First-principles data

Calculations on scandium on the indium site (site 3 of 3) in ordered In$_{0.375}$Al$_{0.625}$N (space group Cm) (1 out of 9) with r²SCANh yield a computed widest gap near the Fermi level of 3.060 eV and a computed gap between filled and empty levels of 3.060 eV.
Calculations on arsenic on the tellurium site (site 2 of 2) in ordered Mg$_{0.5}$Cd$_{0.5}$S$_{0.25}$Te$_{0.75}$ (space group C2) (1 out of 12) with DFT-PBEsol (remark: doubtful: the moment doesn't fit the electron count, so bands are partly filled on this k-mesh) yield a computed widest gap near the Fermi level of 1.105 eV and a computed gap between filled and empty levels of 0.000 eV.